DFT results

According to LDA, substitutional Ge on the Al site (GeAl) in a sheet of AlN (on 1 of 16 sublattice sites) (remark: doubtful: the moment doesn't fit the electron count, so bands are partly filled on this k-mesh) has a net spin moment of the cell of 0.500 μB and a largest spin moment on one atom of 0.031 μB.

According to PBE, substitutional Sb on the Si site (SbSi) in β-Si3N4 (on 1 of 12 sublattice sites) (remark: doubtful) has a net spin moment of the cell of 0.500 μB and a largest spin moment on one atom of 0.106 μB.

At the LDA level, C substituting for N (next to 1 Al, 1 Ga and 2 In) in InGa2Al3N6 (Cm) (1 in 18) shows a net spin moment of the cell of 1 μB and a largest spin moment on one atom of 0.494 μB.

According to r²SCAN+D3(BJ), a neutral Sn vacancy in HfZrSnSe6 (P3m1) (36-atom cell) (remark: doubtful: the moment doesn't fit the electron count, so bands are partly filled on this k-mesh) has a net spin moment of the cell of 3.788 μB and a largest spin moment on one atom of 0.395 μB.

At the PBE level, substitutional Zr on the Ta site (ZrTa) in LiNbO3-type LiTaO3 (on 1 of 8 sublattice sites) shows a net spin moment of the cell of 1 μB and a largest spin moment on one atom of 0.083 μB.

At the PBE level, B substituting for Si in TiSnSi2O8 (Immm) (1 in 6) shows a net spin moment of the cell of 1 μB and a largest spin moment on one atom of 0.414 μB.

According to revPBE, substitutional Ba on the K site (BaK) in KO3Cl phase II (R3m) (on 1 of 7 sublattice sites) (remark: doubtful) has a net spin moment of the cell of 1 μB.

At the LDA level, neutral F at an interstitial site (F_i) in InAlO3 (R32) (40 atoms/cell) shows a net spin moment of the cell of 1 μB and a largest spin moment on one atom of 0.555 μB.

According to PBEsol, substitutional Se on the Sb site (SeSb) in ordered AlSb0.25As0.75 (P-43m) (on 1 of 4 sublattice sites) (remark: doubtful) has a net spin moment of the cell of 0.108 μB and a largest spin moment on one atom of 0.001 μB.

According to WC, a neutral H interstitial in Mg6CdZnO8 (P2/m) (32-atom cell) (remark: doubtful) has a net spin moment of the cell of 0.119 μB and a largest spin moment on one atom of 0.028 μB.

According to r²SCAN+rVV10, substitutional Ru on the Ta site (RuTa) in K2TaNbO6 (Fm-3m) (on 1 of 4 sublattice sites) has a net spin moment of the cell of 3 μB and a largest spin moment on one atom of 1.909 μB.

At the PBEsol level, substitutional Au on the Mn site (AuMn) in MnCr2S4 (I41/amd) (on 1 of 4 sublattice sites) (remark: doubtful: the moment doesn't fit the electron count, so bands are partly filled on this k-mesh) shows a net spin moment of the cell of 8.777 μB and a largest spin moment on one atom of 3.836 μB.

According to PW91, a neutral As vacancy in CsSr2AsCl2 (P-6m2) (24-atom cell) (remark: doubtful: the moment doesn't fit the electron count, so bands are partly filled on this k-mesh) has a net spin moment of the cell of 0.780 μB and a largest spin moment on one atom of 0.019 μB.

According to LDA, substitutional Sb on the Si site (SbSi) in CrSiTe3 (R-3) (on 1 of 6 sublattice sites) (remark: doubtful: the moment doesn't fit the electron count, so bands are partly filled on this k-mesh) has a net spin moment of the cell of 17.88 μB and a largest spin moment on one atom of 3.520 μB.

At the mBJ level, Se substituting for P in zinc-blende AlP (F-43m) (1 in 16) (remark: doubtful) shows a net spin moment of the cell of 0.095 μB and a largest spin moment on one atom of 0.001 μB.

According to PBE, substitutional Si on the P site (SiP) (site 1 of 2) in a sheet of AgP2BiS6 (on 1 of 6 sublattice sites) (remark: doubtful) has a net spin moment of the cell of 0.498 μB and a largest spin moment on one atom of 0.039 μB.

According to PBEsol+U, substitutional Tl on the Hg site (TlHg) (next to 4 Se) in Hg2Zn4Se5Te (P3m1) (25% Tl-doped) (remark: doubtful: the moment doesn't fit the electron count, so bands are partly filled on this k-mesh) has a net spin moment of the cell of 0.662 μB and a largest spin moment on one atom of 0.138 μB.

At the PBE level, Cd substituting for Al in GaAlN2 (R3m) (1 in 7) shows a net spin moment of the cell of 1 μB and a largest spin moment on one atom of 0.126 μB.

According to LDA, substitutional Ge on the In site (GeIn) in beta-InSe (P63/mmc) (biaxial ε_∥ = -4.5% on (0001), doping level 1/16) (remark: doubtful: the moment doesn't fit the electron count, so bands are partly filled on this k-mesh) has a net spin moment of the cell of 0.600 μB and a largest spin moment on one atom of 0.139 μB.

At the r2SCAN level, In substituting for Ge (site 1 of 2) in 4H-Ge (P63/mmc) (12.5% In) (remark: doubtful) shows a net spin moment of the cell of 0.237 μB and a largest spin moment on one atom of 0.089 μB.

At the LDA level, Fe substituting for Cu in Li2CuO2 (C2/m) (1 in 5) shows a net spin moment of the cell of 2.498 μB and a largest spin moment on one atom of 2.353 μB.

At the optB86b-vdW level, a neutral missing Ta atom (VTa) (site 2 of 2) in Ta4MnS8 (P63/mmc) (26 atoms/cell) shows a net spin moment of the cell of 7.961 μB and a largest spin moment on one atom of 3.744 μB.

According to r2SCAN, a neutral Sc vacancy in ScInN2 (P4/mmm) (32-atom cell) (remark: doubtful: the moment doesn't fit the electron count, so bands are partly filled on this k-mesh) has a net spin moment of the cell of 2.71 μB and a largest spin moment on one atom of 0.289 μB.

According to WC, substitutional Te on the Br site (TeBr) in a sheet of Sc2F3Br3 (on 1 of 12 sublattice sites) has a net spin moment of the cell of 1 μB and a largest spin moment on one atom of 0.701 μB.